Task: estimate the optB88-vdW result for a nanosheet of WMoS2Te2 in #6 (number of layers: 1) (remark: doubtful: it includes the strain energy of another functional's geometry).
Answer: formation energy -0.48 eV per atom

Q: What does r2SCAN give for ordered ZrSe0.75S1.25 in #1?
A: The formation energy is -1.64 eV per atom.

Q: What does SCAN give for Hf3WAl2C2 in #156 (remark: doubtful: it includes the strain energy of another functional's geometry)?
A: The formation energy is -0.58 eV per atom.

Q: What does rev-vdW-DF2 give for SnGeSi6O16 in C2/m?
A: The formation energy is -2.53 eV per atom.

Q: What does SevenNet-0 (machine-learned potential) give for CsRbSnCl6 in #216?
A: The formation energy is -1.59 eV per atom.

Task: estimate the r2SCAN result for In5GaAl4P4As6 in #6 (remark: doubtful: it includes the strain energy of another functional's geometry).
Answer: formation energy -0.49 eV per atom

Task: estimate the LDA result for HfZrSeS5 in Pm (remark: doubtful: it includes the strain energy of another functional's geometry).
Answer: formation energy -1.45 eV per atom

Q: What does PET-OMat-S (machine-learned potential) give for wurtzite-derived zinc silicon nitride?
A: The formation energy is -0.84 eV per atom.

Q: What does PBEsol give for BaHfCCl in #160 (remark: doubtful: it includes the strain energy of another functional's geometry)?
A: The formation energy is -0.85 eV per atom.

Task: estimate the MACE-MPA-0 (machine-learned potential) result for SnSi3S4Se4 in #1.
Answer: formation energy -0.48 eV per atom

Task: estimate the PBEsol result for C14 Laves phase ZrRu2.
Answer: formation energy -0.36 eV per atom

Task: estimate the PW91 result for KAgCu6O4 in #166 (remark: doubtful: it includes the strain energy of another functional's geometry).
Answer: formation energy -0.45 eV per atom